a collision-limit estimate on PBE0-D3(BJ) gives the gas-phase reaction SiMe3(OiPr) → SiMe3 + OiPr (remark: not checked against measurements) a maximum possible log10 k∞ at 200 °C, k∞ in s⁻¹ of -32.1, a maximum possible log10 k∞ at 300 °C, k∞ in s⁻¹ of -23.0 and a maximum possible log10 k∞ at 400 °C, k∞ in s⁻¹ of -16.7.
a collision-limit estimate on ωB97M-V//PBE0-D3(BJ) gives the gas-phase reaction SiMe3(NEtMe) → SiMe2(NEtMe) + Me (remark: not checked against measurements) a maximum possible log10 k∞ at 200 °C, k∞ in s⁻¹ of -24.0, a maximum possible log10 k∞ at 300 °C, k∞ in s⁻¹ of -16.6 and a maximum possible log10 k∞ at 400 °C, k∞ in s⁻¹ of -11.4.
a collision-limit estimate on ωB97M-V//PBE0-D3(BJ) gives the gas-phase reaction SiMe3(GeH3) → SiMe3 + GeH3 (remark: not checked against measurements) a maximum possible log10 k∞ at 200 °C, k∞ in s⁻¹ of -16.5, a maximum possible log10 k∞ at 300 °C, k∞ in s⁻¹ of -10.5 and a maximum possible log10 k∞ at 400 °C, k∞ in s⁻¹ of -6.2.
a collision-limit estimate on r²SCAN-D4//PBE0-D3(BJ) gives the gas-phase reaction YCl3(NH2Me) → YCl3 + MeNH2 (remark: not checked against measurements) a maximum possible log10 k∞ at 200 °C, k∞ in s⁻¹ of 0.8, a maximum possible log10 k∞ at 300 °C, k∞ in s⁻¹ of 3.8 and a maximum possible log10 k∞ at 400 °C, k∞ in s⁻¹ of 5.8.